[DFT (LDA)] Li4SnPbS4Se2 [Cm, #8] (remark: doubtful: it includes the strain energy of another functional's geometry): ΔE_mix vs. Cmc21 Li2SnS2Se and Cmc21 Li2PbS2Se = -0.221 meV atom⁻¹